crystal	functional	remark	migration energy of the Au–vacancy pair on Cu sites along [11̄0] [eV]	migration energy of the Au–vacancy pair on Cu sites along [332̄] [eV]
Au diffusion along the Σ11 (113)[1-10] symmetric tilt grain boundary in fcc Cu	r2SCAN meta-GGA	this method missed its lab check	0.52	1.01